First-principles data

Tl2MnGeCl6 [R-3], neutral Cl interstitial, 30-atom cell / DFT-PBEsol (remark: not the ground state) / net magnetic moment of the simulation cell (spin only): 14 Bohr magnetons / maximum spin magnetic moment on a single atom: 4.221 Bohr magnetons
ordered Ga0.5Al1.5BP3 [C2, no. 5], germanium-for-phosphorus substitution (Ge_P) (next to 2 Al and 2 B), 1 of 18 replaced / EV93 / net magnetic moment of the simulation cell (spin only): 0.979 Bohr magnetons / maximum spin magnetic moment on a single atom: 0.218 Bohr magnetons
Cs2SnBr2Cl4 [I4/mmm, no. 139], tellurium-for-bromine substitution (Te_Br), 1 of 8 replaced / WC / net magnetic moment of the simulation cell (spin only): 1 Bohr magnetons / maximum spin magnetic moment on a single atom: 0.796 Bohr magnetons
W2Fe3Al2 [R3m, no. 160], cobalt-for-iron substitution (Co_Fe) (site 3 of 3), 1 of 12 replaced / mBEEF (remark: doubtful: the moment doesn't fit the electron count, so bands are partly filled on this k-mesh) / net magnetic moment of the simulation cell (spin only): 0.778 Bohr magnetons / maximum spin magnetic moment on a single atom: 1.258 Bohr magnetons
K2NiF4-type calcium orthosilicate [I4/mmm, no. 139], erbium-for-calcium substitution (Er_Ca), 1 of 10 replaced / DFT-PBEsol / net magnetic moment of the simulation cell (spin only): 2.031 Bohr magnetons / maximum spin magnetic moment on a single atom: 2.198 Bohr magnetons
TiSn2S2Se4 [P-3m1, no. 164], chlorine-for-selenium substitution (Cl_Se) (next to 3 Ti), 1 of 16 replaced / PBEsol+SOC (remark: doubtful) / net magnetic moment of the simulation cell (spin only): 0.362 Bohr magnetons / maximum spin magnetic moment on a single atom: 0.102 Bohr magnetons / largest single-atom μ_orb (magnitude): 0.000 Bohr magnetons
Gd3AlO6 [Cmc2_1, no. 36], neutral gadolinium-site vacancy (V_Gd) (site 2 of 2), supercell size: 40 atoms / DFT-r2SCAN / net magnetic moment of the simulation cell (spin only): 74 Bohr magnetons / maximum spin magnetic moment on a single atom: 6.905 Bohr magnetons
ordered KSbSe0.5Te1.5 [P1, no. 1], neutral selenium antisite on the antimony site (Se_Sb) (site 1 of 2), supercell size: 32 atoms / DFT (LDA) (remark: doubtful) / net magnetic moment of the simulation cell (spin only): 0.000 Bohr magnetons / maximum spin magnetic moment on a single atom: 0.000 Bohr magnetons
KB2TaO6 [Pmn2_1, no. 31], neutral potassium-site vacancy (V_K), supercell size: 40 atoms / r2SCAN+D3(BJ)-ATM / net magnetic moment of the simulation cell (spin only): 1 Bohr magnetons / maximum spin magnetic moment on a single atom: 0.138 Bohr magnetons
TiIn7As5Sb3 [Cm, no. 8], closely spaced dopants / DFT-r2SCAN / net magnetic moment of the simulation cell (spin only): 1.926 Bohr magnetons / maximum spin magnetic moment on a single atom: 0.847 Bohr magnetons
Sc3CrS6 [R-3], Br substituting for S, 4.17% Br / DFT-PBEsol (remark: doubtful: the moment doesn't fit the electron count, so bands are partly filled on this k-mesh) / net magnetic moment of the simulation cell (spin only): 12.87 Bohr magnetons / maximum spin magnetic moment on a single atom: 2.771 Bohr magnetons
RbLaTl2Br6 [R3, no. 146], strontium-for-rubidium substitution (Sr_Rb), 1 of 4 replaced / DFT-PBEsol / net magnetic moment of the simulation cell (spin only): 1 Bohr magnetons / maximum spin magnetic moment on a single atom: 0.130 Bohr magnetons
Cs2GeSe3 [C2/m], I substituting for Se (site 1 of 3), 1 in 18 / r2SCAN+D3(BJ) / net magnetic moment of the simulation cell (spin only): 1 Bohr magnetons / maximum spin magnetic moment on a single atom: 0.125 Bohr magnetons
ScBiFe2O6 [Amm2, no. 38], neutral oxygen-site vacancy (V_O) (next to 1 Fe), supercell size: 30 atoms / DFT-PBEsol (remark: not the ground state) / net magnetic moment of the simulation cell (spin only): 28 Bohr magnetons / maximum spin magnetic moment on a single atom: 3.604 Bohr magnetons
In2GaPSb2 [P3m1, no. 156], neutral gallium antisite on the phosphorus site (Ga_P), supercell size: 24 atoms / DFT (LDA) (remark: doubtful: the moment doesn't fit the electron count, so bands are partly filled on this k-mesh) / net magnetic moment of the simulation cell (spin only): 0.628 Bohr magnetons / maximum spin magnetic moment on a single atom: 0.104 Bohr magnetons
MgCr2Te4 [I4_1/amd, no. 141], titanium-for-chromium substitution (Ti_Cr), 1 of 8 replaced / DFT-r2SCAN / net magnetic moment of the simulation cell (spin only): 22 Bohr magnetons / maximum spin magnetic moment on a single atom: 3.296 Bohr magnetons
SrCdSbBr [R-3m], neutral H interstitial, 32-atom cell / optB88-vdW / net magnetic moment of the simulation cell (spin only): 0.916 Bohr magnetons / maximum spin magnetic moment on a single atom: 0.242 Bohr magnetons
InGa4BAs6 [P-4m2], neutral As vacancy (next to 2 B and 2 Ga), 24-atom cell / DFT-r2SCAN / net magnetic moment of the simulation cell (spin only): 1 Bohr magnetons / maximum spin magnetic moment on a single atom: 0.234 Bohr magnetons
8H-carborundum, iridium-for-silicon substitution (Ir_Si) (site 3 of 4), doped with 12.5% iridium / mBEEF (remark: doubtful) / net magnetic moment of the simulation cell (spin only): 0.100 Bohr magnetons / maximum spin magnetic moment on a single atom: 0.077 Bohr magnetons
silicon(IV) oxide (SiO2) [P6_322, no. 182], bromine-for-oxygen substitution (Br_O) (site 1 of 2), 1 of 24 replaced / r2SCAN+rVV10 / net magnetic moment of the simulation cell (spin only): 1 Bohr magnetons / maximum spin magnetic moment on a single atom: 0.187 Bohr magnetons
PNF2 [Cmc2_1, no. 36], molybdenum-for-phosphorus substitution (Mo_P), 1 of 8 replaced / rVV10 / net magnetic moment of the simulation cell (spin only): 1 Bohr magnetons / maximum spin magnetic moment on a single atom: 0.522 Bohr magnetons
GeSi2 [P21/m], neutral Ge vacancy (next to 2 Ge and 2 Si), 48-atom cell / TM (remark: doubtful) / net magnetic moment of the simulation cell (spin only): 0.249 Bohr magnetons / maximum spin magnetic moment on a single atom: 0.030 Bohr magnetons
3R-moly disulfide [R3m, no. 160], rhodium-for-molybdenum substitution (Rh_Mo), doped with 14.3% rhodium / DFT (LDA) (remark: doubtful) / net magnetic moment of the simulation cell (spin only): 0.000 Bohr magnetons / maximum spin magnetic moment on a single atom: 0.000 Bohr magnetons
calcium tellurate (CaTeO4) [Pbcn, no. 60], nitrogen-for-oxygen substitution (N_O) (next to 2 Te), 1 of 32 replaced / rev-vdW-DF2 / net magnetic moment of the simulation cell (spin only): 1.004 Bohr magnetons / maximum spin magnetic moment on a single atom: 0.541 Bohr magnetons
RbFeS2 [C2/m], Br substituting for S (2-fold site), 1 in 20 / DFT-r2SCAN (remark: doubtful: the cell isn't fully relaxed) / net magnetic moment of the simulation cell (spin only): 1 Bohr magnetons / maximum spin magnetic moment on a single atom: 3.413 Bohr magnetons
Li3UO4 [I4/mmm, no. 139], neutral uranium-site vacancy (V_U), supercell size: 40 atoms / MS1 / net magnetic moment of the simulation cell (spin only): 1 Bohr magnetons / maximum spin magnetic moment on a single atom: 0.373 Bohr magnetons
zinc-blende cadmium(II) telluride, palladium-for-cadmium substitution (Pd_Cd), 1 of 16 replaced / TM (remark: doubtful) / net magnetic moment of the simulation cell (spin only): 0.245 Bohr magnetons / maximum spin magnetic moment on a single atom: 0.080 Bohr magnetons
monoclinic LaTaO4 [P21/c], C substituting for O (site 3 of 4), 6.25% C / TASK / net magnetic moment of the simulation cell (spin only): 1.999 Bohr magnetons / maximum spin magnetic moment on a single atom: 0.772 Bohr magnetons
Cr2S3Se [P3m1], neutral Se-on-Cr antisite (next to 3 S and 3 Se), 24-atom cell / vdW-DF-C09 (remark: doubtful: the moment doesn't fit the electron count, so bands are partly filled on this k-mesh) / net magnetic moment of the simulation cell (spin only): 0.897 Bohr magnetons / maximum spin magnetic moment on a single atom: 1.530 Bohr magnetons
Nb3V2N5 [P-6m2], neutral V vacancy, 40-atom cell / HSEsol (remark: doubtful) / net magnetic moment of the simulation cell (spin only): 1.25 Bohr magnetons / maximum spin magnetic moment on a single atom: 0.966 Bohr magnetons
NaBaAgSnS4 [I-4, no. 82], arsenic-for-sulfur substitution (As_S), doped with 6.25% arsenic / DFT-PBEsol / net magnetic moment of the simulation cell (spin only): 0.999 Bohr magnetons / maximum spin magnetic moment on a single atom: 0.215 Bohr magnetons
trigermanium tetranitride (Ge3N4) [P31c, no. 159], zinc-for-germanium substitution (Zn_Ge) (site 1 of 2), 1 of 12 replaced / DFT-r2SCAN / net magnetic moment of the simulation cell (spin only): 2 Bohr magnetons / maximum spin magnetic moment on a single atom: 0.524 Bohr magnetons